Computed values

DFT-LDA run on wurtzite AlAs, (101̄0) slab, 3.5 Å film finished: ionization potential = 5.83 eV; vs experiment: AlAs (F-43m): ionisation energy 6 eV